crystal	case	functional	remark	result
CH4 adsorbed on chlorinated monoclinic HfO2(-111), with 2.3 terminal Cl and 6.9 bridging Cl per nm²	coverage 0.76 per nm², intact	r2SCAN+rVV10	-	q_ads (Bader, net) 0.00 e; vacuum-level change caused by the adsorbate -0.04 eV
bare (010) surface of NiSi (space group Pnma, b < a and b < c)	Br atom (bonded to Si of the surface) of reacted HBr (split into Br (on Si) and H (on Si)), coverage 0.89 × 10¹⁴ cm⁻²	r2SCAN ΔSCF on r2SCAN+rVV10 geometries	its lab check passed, but had no case like this; the thin slab distorts; the surface is metastable, as it has a lower form; other products may be lower	Fermi-referenced Br 3d5/2 XPS binding energy calibrated to a single measured peak 68.82 eV
neutral complex [Ru(OH)3(H2O)3] in water	doublet state, octahedral geometry	ωB97M-V/SMD//B3LYP-D4 with no outer waters	-	HOMO energy level (E_HOMO) -8.108 eV; LUMO energy (may be a diffuse state) 0.448 eV; solvation energy from a continuum solvent model -181.3 kJ/mol; net dipole moment 6.77 D
aqueous reaction of H3PO4 with Si(NH2)2F–NHSiH3 (a molecular model of silicon nitride) to cleave the Si–N linkage	1 further explicit water, etchant at 1 mol/L, associative path	LC-ωPBE-D3(BJ)/SMD//B3LYP-D4	this method missed its lab check	ΔG(separated reactants → reactant complex) at 25 °C -0.2 kJ/mol; ΔG of TS1 for Si-O bond formation at 25 °C with respect to the separate reactants 7.8 kJ/mol; Gibbs free energy of the first intermediate (adduct) relative to the separated reactants at 25 °C -45.6 kJ/mol; Gibbs free energy of TS2 (2 H transfers) relative to the separated reactants at 25 °C -32.0 kJ/mol; ΔG of the second intermediate vs. separated reactants (adduct, 25 °C) -76.9 kJ/mol; Gibbs energy of the third activated complex (Si-O bond forming) minus the summed Gibbs energies of the individual reactants at 25 °C -47.7 kJ/mol
fluorinated α-Al2O3(0001) with 15.3 F/nm²	reaction Al(acac)2* + F* + Hacac(g) → Al(acac)3* + HF(g) at a top Al atom (originally bonded to 3 O and 3 F), cell area 1.37 nm²	HSE06-D3(BJ)//r2SCAN+rVV10	not checked against measurements; a state may be metastable	ligand-uptake reaction energy 0.69 eV
Hf(NMe2)4 adsorbed on bare AlN(10-10)	molecularly adsorbed at 0.59 per nm²	HSE06-D3//r2SCAN+rVV10	not checked against measurements; partly dissociated, with a bond stretched by over 18%	adsorption energy E_ads (negative = exothermic) -6.20 eV
the gas-phase dissociative electron attachment e⁻ + SiH3(NH2) → SiH3 + NH2⁻	-	B2GP-PLYP-D3(BJ)//ωB97X-D3(BJ)	not checked against measurements	thermochemical threshold Eth(0 K) 3.66 eV
4H-carborundum	phosphorus at the silicon position paired with the carbon self-interstitial (P_Si–C_i), 4H polytype, charge +1, spin 1, on the hexagonal site of Si, about Cs symmetry, nucleus: Si with 4 C at 1.79 to 1.88 Å, 1.79 Å from the atom with the most spin, mean of 2 alike	PBEsol on HSE06 geometries	the isotropic part lacks core polarization	isotropic ²⁹Si hyperfine parameter A_iso -33.6 MHz; A_dip(²⁹Si) (A∥ = A_iso + 2A_dip) -4.39 MHz